compound	symmetry	system	method	remark	E_vac − EF [eV]
YRh2As2	P4/nmm, tetragonal	(100) face, 8.3 Å thick	r2SCAN+SOC	-	4.18
NdAl2Ge2	P-3m1, trigonal	(11-20) face, 4.2 Å thick	PBEsol+SOC	doubtful	3.90
CaLa4Y	P4/mmm	(101) surface, 10.7 Å film	HSE06	-	2.85
Ag4CuIn	P4/mmm, tetragonal	(110) face, 4.2 Å thick	optPBE-vdW	-	4.54
Pd4NiIn5	P4/mmm, tetragonal	(110) face, 6.8 Å thick	r2SCAN	-	4.47
Ta4WMo	-	(110)-cut slab, approximately 9 Å thick	PBEsol	-	4.75
V4W3Cr	P4/mmm, tetragonal	(110) face, 8.5 Å thick	WC	-	4.48
Ag7Cu3	P4/mmm, tetragonal	(110) face, 6.0 Å thick	r2SCAN	-	4.35
RhCu5	Cmmm, orthorhombic	(100) face, 5.5 Å thick	r2SCAN	-	4.82
ThCuAsO	P4/nmm, tetragonal	(100) face, 3.9 Å thick	PBEsol	-	3.84
TiTaSn	I4/mmm	(001) surface, 21.9 Å film	rVV10	-	4.26
TiCuAl2	R-3m	(11-20) surface, 7.1 Å film	PBEsol	-	3.99